1. TaNbO5 (space group Pmc21), neutral Ta vacancy, 28-atom cell: PBEsol total spin moment per cell 5 Bohr magnetons
2. Bi2Sb2Se3S3 (space group Cm, no. 8), free-standing 2D crystal, 1L: PBE+D4 (remark: doubtful) electron affinity (EA) 5.14 eV
3. InTe (space group I4/mcm, no. 140), (101) surface plane, 5.4 Å thick film: PBEsol electron affinity (EA) 4.14 eV
4. LaAlO3 (space group I4/mcm), neutral Al vacancy, 40-atom cell: PBE average outward breathing displacement of the defect's nearest neighbours 0.125 Å, displacement d_max of the most displaced host atom 0.168 Å
5. TiGeO4 (space group P6_3mc, no. 186): LDA (remark: doubtful: the cell and its end members may not have kept one structure) enthalpy of mixing ΔH_mix from the P63/mmc end members TiO2 and GeO2 -53.08 meV per atom
6. BiSbI5Br, sheet: HSE06 (remark: doubtful) ionization potential 6.88 eV
7. shandite-type Rh3Pb2Se2, neutral point defect Rh_Pb (8-fold site), periodic cell with 28 atoms: r2SCAN average outward breathing displacement of the defect's nearest neighbours -0.060 Å, displacement d_max of the most displaced host atom 0.184 Å
8. Hf2NbN3 (space group P-3m1, no. 164), (10-10) surface plane, 5.5 Å thick film: PBE mean nearest-neighbour (NN) spacing 2.068 Å, vertical distance between the film's topmost and bottommost nuclei 4.279 Å, min. internuclear distance 1.960 Å